Formula	Symmetry	Case	Method	Bulk elastic modulus [GPa]
CdSb₂O₆	P3̄1m, No. 162	-	r2SCAN+rVV10	134
UBr2Cl	P21/m	-	r2SCAN+rVV10	37
Cr₂UO₆	P3̄1m, No. 162	-	r2SCAN+U	219
ZrNi4Zn	F-43m	-	r2SCAN	188
Na₂GeSe₃	Cmc2₁, No. 36	-	r2SCAN+rVV10	26
IrAu₂Zn₃	Amm2, No. 38	-	r2SCAN	150
KHgP	P6₃/mmc, No. 194	-	r2SCAN	34
NaSiH3	Pnma	-	r2SCAN	14
LuCu₂	P6/mmm, No. 191	-	PBE	86
PbMnF6	R-3m	-	r2SCAN	71
K₂AgAuO₄	Amm2, No. 38	-	r2SCAN	36
Gd₂Cl₃	C2/m, No. 12	-	r2SCAN+rVV10	33
Ti2AlB2	Cmmm	-	r2SCAN	178
GdNiCu2	R-3m	-	PBE	105
Nb₂MoB₈	C2/m, No. 12	-	PBE	262
ReRu	Pmma, No. 51	-	r2SCAN	367
TlNbO₄	C2/c, No. 15	-	r2SCAN+rVV10	136
Ho3W2B10	P2/m	-	PBE	208
V₅Ge₃	I4/mcm, No. 140	no spin	r2SCAN	190
MnAlO(PO₄)	C2/m, No. 12	-	r2SCAN	87
KNaV₂N₄	Pmma, No. 51	-	r2SCAN+rVV10	87
NaLaTiO4	P4/nmm	-	r2SCAN	123
Ir₃Pt₂Cu₃	P6̄m2, No. 187	-	r2SCAN	260
YMgSn	P6₃/mmc, No. 194	-	r2SCAN	58